Computed values

## NaLiS [Pnma]
r2SCAN+rVV10 results
formation enthalpy: -1.41 eV/atom

## GaO [Imm2]
r2SCAN+rVV10 results
formation enthalpy: -1.75 eV/atom

## KY2CuS4 [Cmcm]
r2SCAN+rVV10 results
formation enthalpy: -1.95 eV/atom

## kieserite-type MgSeO4·H2O
DFT-r2SCAN results
formation enthalpy: -1.42 eV/atom
observed: MgSeO4(H2O)1 (phase not stated): formation enthalpy = -1294.4 kJ/mol (298 K)

## KInBr2 [Pmmn]
vdW-DF-cx results
formation enthalpy: -1.20 eV/atom

## Sn2SeBr2 [R-3m]
rev-vdW-DF2 results
formation enthalpy: -0.64 eV/atom

## Sc3Ti2N5 [C2/m]
DFT-r2SCAN results
formation enthalpy: -2.08 eV/atom

## Sb2O3 [C2/c], no spin
r2SCAN+rVV10 results
formation enthalpy: -1.43 eV/atom
observed: Sb4O6 (senarmontite, cubic, Fd-3m): formation enthalpy = -336.8 kcal/mol (298 K)

## Pt2ZrIn [P63/mmc]
DFT-r2SCAN results
formation enthalpy: -0.96 eV/atom

## CsLiPdBr6 [F-43m]
r2SCAN+rVV10 results
formation enthalpy: -0.90 eV/atom

## ScTcBe2 [Fm-3m]
DFT-r2SCAN results
formation enthalpy: -0.06 eV/atom

## MgSb2Te3I2 [P-3m1]
r2SCAN+rVV10 results
formation enthalpy: -0.53 eV/atom

## Ba2MoO3F4 [Cc]
DFT-r2SCAN results
formation enthalpy: -3.37 eV/atom

## Ba2SmTaO6 [Pn-3]
DFT-r2SCAN results
formation enthalpy: -3.41 eV/atom

## Sb2O3(TeO3) [P21]
DFT-r2SCAN results
formation enthalpy: -1.28 eV/atom

## LiTaF6 [R-3]
DFT-r2SCAN results
formation enthalpy: -3.49 eV/atom